First-principles data

Q: What does GGA-PBE give for Sr2CuO3 [Immm]?
A: The E_f is -2.1 eV per atom.

Task: estimate the SCAN result for tantalum arsenide [I41md] (remark: doubtful: it includes the strain energy of another functional's geometry).
Answer: E_f -0.6 eV per atom

Q: What does r²SCAN give for an ultrathin sheet of ScTeCl?
A: The E_f is -1.6 eV per atom.

Q: What does GGA-PBE give for AgK5Te3 [P-62m] (remark: doubtful: it includes the strain energy of another functional's geometry)?
A: The E_f is -0.8 eV per atom.

Task: estimate the MS2 result for GaInAsSb [Pmm2].
Answer: E_f -0.1 eV per atom

Task: estimate the SevenNet-0 (machine-learned potential) result for AlCuAgRh [F-43m].
Answer: E_f -0.3 eV per atom

Q: What does MACE-MPA-0 (machine-learned potential) give for Sb2GaAlN4 [P3m1]?
A: The E_f is -0.1 eV per atom.

Task: estimate the LDA result for Ti3Ni4 [R-3] (remark: doubtful: it includes the strain energy of another functional's geometry).
Answer: E_f -0.4 eV per atom

Q: What does revPBE give for PZT 50/50 [Amm2] (remark: doubtful: it includes the strain energy of another functional's geometry)?
A: The E_f is -2.2 eV per atom.

Task: estimate the PBE+D3(BJ) result for HgCaCl4 [P-4m2].
Answer: E_f -1.5 eV per atom

Q: What does r²SCAN give for TiSnPb2O6 [P4mm] (remark: doubtful: it includes the strain energy of another functional's geometry)?
A: The E_f is -2.1 eV per atom.

Q: What does MACE-MPA-0 (machine-learned potential) give for Al2CS [P3m1]?
A: The E_f is -0.5 eV per atom.

Task: estimate the LDA result for Ni3ZnO4 [Pm-3n] (remark: doubtful: it includes the strain energy of another functional's geometry).
Answer: E_f -1.2 eV per atom

Q: What does SCAN give for Al2GaInO6 [Cm] (remark: doubtful: it includes the strain energy of another functional's geometry)?
A: The E_f is -2.6 eV per atom.

Q: What does GGA-PBE give for Zn4CdMg3O8 [Pm]?
A: The E_f is -1.8 eV per atom.

Q: What does GGA-PBEsol give for GaInNAs [P3m1]?
A: The E_f is 0.0 eV per atom.